Simulation summary

crystal; space group; system; method; remark; result
strontium indium oxide (Sr2In2O5); -; (100)-oriented film, ≈14-Å-thick layer with the outermost Sr substituted by Ba, indices in the ordered crystal's lattice basis; HSE06; -; ionization energy 4.08 eV
Pt-Ni compound Pt3Ni; I4/mmm, #139; (100) facet, 3.8 Å thick layer; HSE06; doubtful: it includes the strain energy of another functional's geometry; E_surf 1.93 J/m2
Zr2Sn; Pnma; (001) surface, 13.7 Å film; LDA; doubtful: it includes the strain energy of another functional's geometry; E_surf 2.02 J/m2
Co-Pt-Al compound CoPtAl2; P2_1, #4; -; r²SCAN; -; net magnetic moment μ 0.27 μ_B/atom
RhCo2Ni; I4/mmm; -; PBEsol; -; mean atomic volume 11.4 Å^3/atom
WNb2CN2(11-20) slab; P-6m2, #187; 4.4 Å thick layer; PBEsol; -; average DOS within approximately ±0.2 eV of the Fermi level 0.713 states/eV per atom
NiTeS2; R-3m; (11-20) surface, 6.8 Å film; LDA; doubtful: it includes the strain energy of another functional's geometry; E_surf 0.62 J/m2
magnesium cadmium zinc telluride (MgCdZnTe3); Imm2, #44; (010) facet, 8.9 Å thick layer; r²SCAN; -; calculated band gap Eg 2.28 eV